crystal  system  theory  remark  log10 of the equilibrium site occupancy (fraction of sites) by the intact molecule at 250 °C, neglecting reactions
a-SiO₂ slab with 4.1 surface OH per nm²  (2,4-dimethylpentadienyl)(ethylcyclopentadienyl)ruthenium adsorbed, 1.45 nm² supercell, gas pressure 10 Pa  transition-state theory on HSE06-D3(BJ)//r2SCAN+rVV10  not checked against measurements; one patch of a glass that a learned potential made; the slab has a lower form  -2.4